{"formula": "RbCuO2", "sg": "Cmcm", "xc": "DFT-r2SCAN", "enthalpy of formation [eV atom⁻¹]": -1.1}
{"formula": "monoclinic Y2O3", "lab value": "Y2O3 (Ia-3): formation enthalpy = -1906.7 kJ/mol", "xc": "r²SCAN+rVV10", "enthalpy of formation [eV atom⁻¹]": -3.9}
{"formula": "MgBaO2", "sg": "#152", "xc": "r²SCAN+U", "enthalpy of formation [eV atom⁻¹]": -2.9}
{"formula": "YCaSrKTe4", "sg": "#74", "xc": "r²SCAN+rVV10", "enthalpy of formation [eV atom⁻¹]": -1.8}